First-principles data

crystal	system	functional	remark	result
pristine Cu(110)	reaction [C6H6N]* + HfCl4 → Cl* + [C6H6N]HfCl3* at a full inhibitor layer of aniline (bound by aniline → C6H6N* + ½ H2; 3.7 per nm²), simulation cell cross-section 1.08 nm²	optB88-vdW//r2SCAN+rVV10	not checked against measurements	reaction energy from the separated reactants to the adsorbed products -0.67 eV
pristine Mo(110)	reaction AlCl3 → AlCl* + Cl* + Cl* at a full inhibitor layer of (dimethylamino)trimethylsilane (bound by SiMe3(NMe2) → SiC5H14N* + ½ H2; 2.0 per nm²), simulation cell cross-section 1.54 nm²	r2SCAN+rVV10	not checked against measurements; the inhibitors move aside, over an unknown barrier	reaction energy from the separated reactants to the adsorbed products -2.84 eV
O-covered TiN(111) (1 ML O in the sites the next N layer would occupy), 1/3 of the O carrying H	reaction CoCp(CO)2 → Co(C5H5)(CO)* + CO (CoCp(CO)2 = dicarbonyl(cyclopentadienyl)cobalt), simulation cell cross-section 0.93 nm²	r2SCAN+rVV10	not checked against measurements	reaction energy including product desorption, relative to the separated reactants 1.12 eV
bare Ru(0001)	reaction [C6H15O3Si]* + HfCp2Me2 → Me* + [C6H15O3Si]Hf(C5H5)2Me* (HfCp2Me2 = bis(cyclopentadienyl)dimethylhafnium) at a full inhibitor layer of trimethoxy(propyl)silane (bound by Si(nPr)(OMe)3 → SiC6H15O3* + ½ H2; 1.9 per nm²), less one molecule per cell,, 1.57 nm² cell	r2SCAN+rVV10	not checked against measurements	reaction energy from the separated reactants to the adsorbed products -0.54 eV
(NH2 + H)/Si(100)-(2×1) (1 NH2 and 1 H per dimer, all NH2 on the same side of the row)	reaction Si-H* + MoCl5 → Si-Cl* + MoHCl4 at a full inhibitor layer of butanethiol (bound by BuSH + NH2* → C4H9S* + NH3; 3.4 per nm²), simulation cell cross-section 1.18 nm²	r2SCAN+rVV10	not checked against measurements	reaction energy from the separated reactants to the adsorbed products -0.53 eV; reaction energy including product desorption, relative to the separated reactants 0.45 eV
amorphous SiO2 with 4.1 × 10¹⁴ F atoms/cm²	reaction Hf(NEtMe)4 → Hf(NEtMe)3* + NEtMe* (opening one of the surface's Si-O bonds; Hf(NEtMe)4 = tetrakis(ethylmethylamido)hafnium), simulation cell cross-section 1.45 nm²	HSE06-D3(BJ)//r2SCAN+rVV10	not checked against measurements; one patch of a glass that a learned potential made; the slab has a lower form	ΔE, separated reactants → adsorbed products, annealed surface -1.90 eV
AlN(0001), with NH2 on three in four of the top Al atoms and NH3 on the rest, carrying the product of Mo(cht)(CO)3 → Mo(cht)(CO)2* + CO	reaction Mo(cht)(CO)2* + H2 → Mo(cht)(CO)2(H2) (which leaves the surface), simulation cell cross-section 1.00 nm²	r2SCAN+rVV10	not checked against measurements; the polar slab has an unscreened field	reaction energy including product desorption, relative to the separated reactants 0.51 eV
hydroxylated monoclinic HfO2(-111) surface with 2.3 terminal and 2.3 bridging OH groups per nm²	reaction OH* + BuSH → SBu* + H2O (BuSH = butanethiol), simulation cell cross-section 1.31 nm²	rev-vdW-DF2//r2SCAN+rVV10	not checked against measurements	reaction energy from the separated reactants to the adsorbed products -0.93 eV; reaction energy including product desorption, relative to the separated reactants 0.00 eV; by-product desorption energy 0.93 eV
amorphous Al2O3 with 7.2 OH/nm²	reaction O-H* + MoO2(acac)2 → O-MoO2(acac)* + Hacac (MoO2(acac)2 = bis(acetylacetonato)dioxomolybdenum) at a full inhibitor layer of acetylacetone (enol) (bound by Hacac + OH* → C5H7O2* + H2O; 3.6 per nm²), less one molecule per cell,, simulation cell cross-section 1.11 nm²	HSE06-D3(BJ)//r2SCAN+rVV10	not checked against measurements; one patch of a glass that a learned potential made; the inhibitors move aside, over an unknown barrier; the slab has a lower form	reaction energy from the separated reactants to the adsorbed products -0.44 eV; reaction energy including product desorption, relative to the separated reactants -0.22 eV
W(110), with half a layer of O in threefold hollows (2×1)	reaction [C2H6N]* + HfCl4 → Cl* + [C2H6N]HfCl3* at a full inhibitor layer of (dimethylamino)trimethylsilane (bound by SiMe3(NMe2) → SiC3H9* + C2H6N*; 1.2 per nm²), 1.70 nm² cell	r2SCAN+rVV10	not checked against measurements; other bonds change too	reaction energy from the separated reactants to the adsorbed products -1.93 eV; reaction energy including product desorption, relative to the separated reactants 0.31 eV
hydroxylated monoclinic ZrO2(-111), with 4.5 bridging OH per nm², carrying the product of O-H* + Ru(PhEt)(Et-chd) → O-Ru(PhEt)(Et-chd·H)*	reaction Ru(PhEt)(Et-chd·H)* + H2 → Ru(Et-chd·H)(H2)* + PhEt (with further changes of bonds, with the co-reactant's H-H bond parted), 1.33 nm² cell	HSE06-D3(BJ)//r2SCAN+rVV10	not checked against measurements; other bonds change too	reaction energy from the separated reactants to the adsorbed products -0.49 eV; reaction energy including product desorption, relative to the separated reactants 0.40 eV; by-product desorption energy 0.89 eV
amorphous MoO3, OH coverage 4.1 nm⁻² (native MoOx model)	reaction RuCp2 → Ru(C5H5)* + C5H5* (RuCp2 = bis(cyclopentadienyl)ruthenium), simulation cell cross-section 1.46 nm²	HSE06-D3(BJ)//r2SCAN+rVV10	not checked against measurements; its electronic state is in doubt; one patch of a glass that a learned potential made	reaction energy from the separated reactants to the adsorbed products 2.00 eV